DFT results

PBEsol at r2SCAN's lattice predicts that interstitial N in 3C-SiC (space group F-43m) (3C polytype, charge -1, C1 symmetry, local vibrational mode: the highest of 2) has a harmonic vibrational frequency of 1338 cm^-1.
DFT-PBEsol predicts that the band of the rock of CH3 bonded to N (mixed with the antisymmetric N-C stretch of CH3 bonded to N; the 2nd highest in wavenumber of 4 such; 10 modes per cell) at the reacting site after the step Hf(NMe2)4 → Hf(NMe2)3* + NMe2* on clean Ru(0001) surface (cell area 1.0 nm²) (remark: such values missed their lab check in r2SCAN+rVV10; the product may have lower forms) has an intensity-weighted centroid of the harmonic frequencies of 1046 cm^-1.
DFT-PBEsol gives the band of the antisymmetric Mo-Cl stretch of Cl bonded to Mo (one mode per cell) at the reacting site after the step O-MoCl4* + AlMe3 → O-MoMeCl3* + AlMe2Cl (earlier: MoCl5 binds at O-H and loses Cl as HCl) on (101) surface of α-cristobalite SiO2 with 4.9 Q³ silanols/nm² (cell area 1.6 nm²) (remark: such values missed their lab check in r2SCAN+rVV10; the product may have lower forms; less sure, as it couples to atoms that were held) a harmonic frequency of 383 cm^-1.
RPBE predicts that the Al_Ge-P_Ge complex in Ge (germanium) (at the measured lattice, charge 0, C3v symmetry, local vibrational mode: the 3rd highest of 3, 2-fold degenerate) has a vibrational wavenumber in the harmonic approximation using a cell with 64 sites and a single k point of 338 cm^-1.
rev-vdW-DF2 predicts that the band of the antisymmetric N-H stretch of weakly hydrogen-bonded NH2 bonded to Al (2 modes per cell) at the reacting site before the step N-H* + N-Hf(NH2)3* → (N)2Hf(NH2)2* + NH3 (earlier: HfCl4 binds at N-H and loses Cl as HCl, then NH3 replaces the grafted group's Cl with NH2, releasing HCl (three times)) on AlN(10-10) passivated with one NH2 group on every outermost Al and one H atom on every outermost N (cell area 0.9 nm²) has an intensity-weighted centroid of the harmonic frequencies of 3460 cm^-1.
DFT-PBEsol gives the band of the wag of AsH2 bonded to Si (one mode per cell) at the reacting site after the step AsH3(g) → AsH2* + H* (at an adatom and the nearest rest atom (bare Si and bare Si)) on clean Si(111)-2×2 with adatoms (cell area 1.5 nm²) (remark: the product may have lower forms) a harmonic frequency of 530 cm^-1.
r2SCAN+rVV10 predicts that the band of the scissor of NH2 bonded to Ga (one mode per cell) at the reacting site after the step N-H* + SiMe3(NMe2) → N-SiMe3* + HNMe2 on GaN(10-10) passivated with one NH2 group on every outermost Ga and one H atom on every outermost N (cell area 1.0 nm²) (remark: the product may have lower forms) has a harmonic frequency of 1568 cm^-1 and a harmonic wavenumber after deuteration (H → D) of 1151 cm^-1.
r2SCAN+rVV10 predicts that the band of the O-H stretch of weakly hydrogen-bonded OH bonded to two Al (the lower in wavenumber of 2 such; one mode per cell) at the reacting site before the step O-SiMe3* + AlMe3 → O-AlMe2* + SiMe4 (earlier: SiMe3(NMe2) binds at O-H and loses NMe2 as HNMe2) on hydroxylated α-Al2O3(0001) (15.3 bridging OH/nm²) (cell area 1.4 nm²) (remark: such values missed their lab check in r2SCAN+rVV10) has a harmonic frequency of 3853 cm^-1 and a harmonic wavenumber after deuteration (H → D) of 2803 cm^-1.
r2SCAN+rVV10 gives the band of the symmetric C-H stretch of CH3 bonded to N (the higher in wavenumber of 2 such; one mode per cell) at the reacting site after the step N-H* + Hf(NMe2)4 → N-Hf(NMe2)3* + HNMe2 on amorphous Si3N4 with 4.3 NH2 and 4.3 NH per nm² (1.2 nm² cell) (remark: such values missed their lab check in r2SCAN+rVV10; one small patch, and a learned potential made the glass; the product may have lower forms) a harmonic frequency of 2968 cm^-1, a ν_anh (Morse estimate) of 2834 cm^-1 and a harmonic wavenumber after deuteration (H → D) of 2136 cm^-1.
DFT (r2SCAN) predicts that the Al_Y-N_O complex in C-type yttrium(III) oxide (charge +2, C1 symmetry, local vibrational mode: the 4th highest of 5) (remark: its lab check passed, but had no case like this) has a harmonic vibrational frequency of 657 cm^-1, a ν̃_harm (¹⁴N → ¹⁵N at the defect's N) of 655 cm^-1 and an ω_harm (¹⁶O→¹⁸O, one O at 1.81 Å from defect Al) of 635 cm^-1.
r2SCAN+rVV10 predicts that the band of the antisymmetric Hf-O stretch of O bonded to three Hf and Mo (mixed with the Hf-O stretch of O bonded to Hf and Mo; Mo-O stretch of O bonded to three Hf and Mo; one mode per cell) at the reacting site after the step O-H* + MoO2Cl2 → O-MoO2Cl* + HCl on hydroxylated (-111) surface of monoclinic HfO2 with 2.3 terminal OH/nm² and 2.3 bridging OH/nm² (cell area 1.3 nm²) (remark: such values missed their lab check in r2SCAN+rVV10; the product may have lower forms; less sure, as it couples to atoms that were held) has a harmonic frequency of 541 cm^-1 and a harmonic wavenumber after deuteration (H → D) of 541 cm^-1.
rev-vdW-DF2 gives the band of the bend of OH bonded to Hf and two Zr (the lower in wavenumber of 2 such; one mode per cell) at the reacting site after the step O-H* + HfCl4 → O-HfCl3* + HCl on hydroxylated monoclinic ZrO2(001) slab carrying 7.5 bridging OH groups per square nanometer (cell area 1.1 nm²) (remark: such values missed their lab check in r2SCAN+rVV10; the product may have lower forms; less sure, as it couples to atoms that were held) a harmonic frequency of 561 cm^-1.
DFT (r2SCAN) gives C on As's site next to C on As's site in cubic BAs (space group F-43m) (charge 0, Cs symmetry, local vibrational mode: the 8th highest of 12 found about its light atoms, in a phonon gap) (remark: its lab check passed, but had no case like this; the structure may be metastable in r2SCAN; a nearby empty level may soften the modes too much; further local modes may be missing) a harmonic vibrational frequency of 421 cm^-1 and a harmonic wavenumber for ¹²C → ¹³C isotopic substitution at both C sites of the defect of 415 cm^-1.
DFT-PBEsol predicts that the band of the skeletal bend at Al bonded to C and three O (mixed with the Ga-O stretch of O bonded to Al, Ga and Zn; the higher in wavenumber of 2 such; one mode per cell) at the reacting site before the step O-AlMe(OiPr)* + H2O → O-Al(OH)(OiPr)* + CH4 (earlier: AlMe2(OiPr) monomer binds at O-H and loses Me as CH4) on a-InGaZnO4 surface at a coverage of 6.9 OH/nm² (cell area 1.2 nm²) (remark: such values missed their lab check in r2SCAN+rVV10; one small patch, and a learned potential made the glass; less sure, as it couples to atoms that were held) has a harmonic frequency of 503 cm^-1.
r2SCAN+rVV10 predicts that the band of the antisymmetric La-O stretch of O bonded to three La and Si (mixed with the skeletal bend at Si bonded to three C and O; skeletal bend at La bonded to six O; one mode per cell) at the reacting site after the step O-H* + SiMe3(NMe2) → O-SiMe3* + HNMe2 on hydroxylated hexagonal La2O3(0001) with 10.0 × 10¹⁴ OH per cm² (cell area 1.2 nm²) (remark: such values missed their lab check in r2SCAN+rVV10; one of several forms of this termination; the product may have lower forms; less sure, as it couples to atoms that were held) has a harmonic frequency of 316 cm^-1 and a harmonic wavenumber after deuteration (H → D) of 289 cm^-1.
DFT-PBEsol gives the band of the bend of CH bonded to two C and two Mo (mixed with the bend of CH bonded to two C and Mo; C-C stretch of CH bonded to two C and Mo; the 4th highest in wavenumber of 7 such; 2 modes per cell) at the reacting site before the step C5H5* + H* → CpH (earlier: CpH dissociates at a bond to H) on clean Mo(110) surface (cell area 1.1 nm²) (remark: such values missed their lab check in r2SCAN+rVV10) an intensity-weighted centroid of the harmonic frequencies of 1002 cm^-1.
PBEsol at r2SCAN's lattice gives the Mg_In-N_O complex in bixbyite indium sesquioxide (charge +2, C1 symmetry, local vibrational mode: the highest of 2, mainly a stretch of O-N) (remark: its lab check passed, but had no case like this) a harmonic vibrational frequency of 1386 cm^-1.
RPBE at r2SCAN's lattice predicts that Mg on Hf's site next to N on O's site in HfZrO4 (space group Pc) (polar orthorhombic phase, Hf and Zr in alternate (001) planes, charge +3, at a 3-fold site of O, C1 symmetry, local vibrational mode: the 3rd highest of 3) (remark: its lab check passed, but had no case like this) has a harmonic vibrational frequency of 829 cm^-1.
rev-vdW-DF2 gives the band of the S-H stretch of SH bonded to Hf and Zn (2 modes per cell) at the reacting site after the step S-H* + HfCl4 → S-HfCl3* + HCl on one-third dissociated H2S monolayer on zinc-blende ZnS(110) (one molecule per surface Zn, fragments SH and H) (cell area 1.2 nm²) (remark: the product may have lower forms) an intensity-weighted centroid of the harmonic frequencies of 2569 cm^-1.
RPBE at r2SCAN's lattice predicts that the Te_As-H_i complex in AlAs (aluminium arsenide) (charge 0, C3v symmetry, local vibrational mode: the 2nd highest of 2, a bend or wag of H across its bond to Al, 2-fold degenerate) has a vibrational wavenumber in the harmonic approximation using a cell with 64 sites and a single k point of 724 cm^-1.
DFT-PBEsol gives the band of the Si-O stretch of OH bonded to Si (mixed with the bend of OH bonded to Si; motion of the slab's own bonds; the lower in wavenumber of 2 such; 2 modes per cell) at the reacting site before the step O-H* + Hf(NMe2)4 → O-Hf(NMe2)3* + HNMe2 on Si0.5Ge0.5(100) surface with OH on the dimer Si and H on the dimer Ge, in a zigzag pattern along each row (cell area 1.2 nm²) (remark: one random arrangement of the alloy) an intensity-weighted centroid of the harmonic frequencies of 776 cm^-1.